Formula; System; Method; Remark; Energy above the wurtzite film [meV per formula unit]
planar-constrained hexagonal h-AlN with 4.17% of the cations replaced by B; clamped to the wurtzite phase's (0001) plane at +3% biaxial strain, one quasi-random Al46B2N48 cell; HSE06 on r2SCAN+rVV10 geometries; not checked against measurements; 231.9
planar-constrained hexagonal h-GaN with 50% of the cations replaced by Sc; clamped to the wurtzite phase's (0001) plane at -3% biaxial strain, one quasi-random Ga24Sc24N48 cell; PBEsol; not checked against measurements; 346.0
planar-constrained hexagonal h-AlN with 16.7% of the cations replaced by In; clamped to the wurtzite phase's (0001) plane at -1% biaxial strain, one quasi-random Al40In8N48 cell; HSE06 on r2SCAN+rVV10 geometries; not checked against measurements; 578.4
planar-constrained hexagonal h-AlN with 8.33% of the cations replaced by Sc; clamped to the wurtzite phase's (0001) plane at +2% biaxial strain, one quasi-random Al44Sc4N48 cell; LDA; not checked against measurements; 197.6